DFT (r2SCAN) run on Cl segregated at the Σ9 (221)[1-10] symmetric tilt grain boundary in bcc W, on the W site under the strongest compression, 1 solute/0.90 nm² (remark: this method missed its lab check) finished: energy of the segregated solute minus that of the solute on a substitutional site in bulk W = -1.36 eV